Computed values

With PBEsol+SOC, we obtain for UFeAs2 in P4/nmm (+2% uniaxial strain along [100]) a magnetic moment of 0.02 μB/atom.

Calculations on C<sub>14</sub>H<sub>20</sub>MnN<sub>2</sub>O<sub>10</sub> in P-1, no. 2 with mTASK yield a magnetic moment of 0.11 μB/atom.

Calculations on Al5 Co1 Ir4 in P4/mmm, no. 123 (+2.4% biaxial strain in the (001) plane, other dimensions held) with MS2 yield a magnetic moment of 0.06 μB/atom.

Calculations on C2 Fe1 O6 Pb1 in R-3m, no. 166 with B1WC yield a magnetic moment of 0.40 μB/atom.

With AM05, we obtain for HfFeNi6 in P4/mmm (+2% uniaxial strain along [001]) a magnetic moment of 0.57 μB/atom.

Calculations on Fe1 Ge2 Sc2 Zn4 in I4/mmm, no. 139 (spins ferromagnetic) with DFT (LDA) yield a magnetic moment of 0.21 μB/atom.

Calculations on F6 Rh1 Zn1 in R-3, no. 148 with DFT-PBEsol yield a magnetic moment of 0.12 μB/atom.

Calculations on Ca2IrGaO6 in C2/m with WC yield a magnetic moment of 0.17 μB/atom.

With PBEsol+SOC, we obtain for MnS in P42/mnm (on the lattice of CdS) a magnetic moment of 2.50 μB/atom.

Calculations on As1 Pa1 Se1 in P4/nmm, no. 129 with DFT-r2SCAN (remark: doubtful) yield a magnetic moment of 0.42 μB/atom.

With WC, we obtain for WCo2Pt in I4/mmm (at 5 GPa) a magnetic moment of 0.00 μB/atom.

Calculations on Co2 Ni4 Pd3 in C2/m, no. 12 with DFT-r2SCAN yield a magnetic moment of 0.86 μB/atom.